Simulation summary

[MACE-MPA-0 (machine-learned potential)] rhombohedral KCd2Ge2As3 (space group R-3m): lowest optical-branch frequency at the BZ center (negative for an imaginary mode) = 20.92 cm⁻¹
[PET-OMat-S+D3(BJ) (machine-learned potential)] orthorhombic CdZn3Se2Te2 (space group Pmm2): lowest optical-branch frequency at the BZ center (negative for an imaginary mode) = 35.30 cm⁻¹